At the transition-state theory on PBEsol level, a single copper adatom at an A-type step, with its square microfacet, on Hf(0001) (remark: the same calculation in r2SCAN+rVV10 missed its lab check on barriers) shows a rate per path of hopping on the terrace (25 °C) of 4.9e+09 s⁻¹, a rate per path of hopping on the terrace (100 °C) of 1.6e+10 s⁻¹ and a rate per path of hopping on the terrace (250 °C) of 6.5e+10 s⁻¹.